theta-Al2O3, nearest-neighbor Vac_Al–N_O pair, charge +1, spin 1/2, on the Al site with 4 O at a mean 1.77 Å and the O site with 3 Al at a mean 1.83 Å, about C1 symmetry, nucleus: O with 1 N at 1.20 Å and 2 Al at 2.00 to 2.07 Å, 1.2 Å from the atom with the most spin by r2SCAN on HSE06 geometries (remark: in a test radical the isotropic part was over 25% off the all-electron value) → ¹⁷O Fermi contact term -17.3 MHz, ¹⁷O anisotropic hfi parameter (A∥ − a)/2 -31.4 MHz
ferroelectric orthorhombic HfO2, point defect Ta_Hf, charge 0, spin 1/2, about C1 symmetry, nucleus: O with 1 Ta at 2.13 Å and 3 Hf at 2.13 to 2.23 Å, 2.13 Å from the atom with the most spin by PBEsol on HSE06 geometries (remark: the electron may be partly the host's own) → ¹⁷O Fermi contact term 1.51 MHz, ¹⁷O anisotropic hfi parameter (A∥ − a)/2 -4.28 MHz, nuclear quadrupole coupling constant of ¹⁷O -1.84 MHz, N↑ − N↓ in the atom's Voronoi cell 0.042 electrons